DFT results

At the r²SCAN+U+rVV10 shifted to the HSE06 gap level, AgWCl6 (P-1) shows a calculated onset–gap separation (E_onset − E_gap) of 0.36 eV, an energy at which direct absorption first reaches 10 per micrometre of 1.86 eV, a direct absorption coefficient at 589 nm of 13 per μm and an ideal PCE at 0.5 μm absorber thickness (direct transitions only) of 18.2 %. At the r²SCAN+rVV10 level, KBePuSe3 (P2_1/m, no. 11) shows an average atomic basin volume of potassium from Bader analysis of 21.3 Å³, an average atomic basin volume of beryllium from Bader analysis of 2.6 Å³, an average atomic basin volume of plutonium from Bader analysis of 21.4 Å³ and an average atomic basin volume of selenium from Bader analysis of 38.3 Å³. According to r²SCAN, Ba3SrCa2Mo2O12 (P-4m2, no. 115) has an average volume per atom of 14.6 Å^3/atom. At the r²SCAN level, V4Ga3 (I4/mmm, no. 139) shows a mean Bader effective charge QB of V of 0.42 e and a mean Bader effective charge QB of Ga of -0.56 e.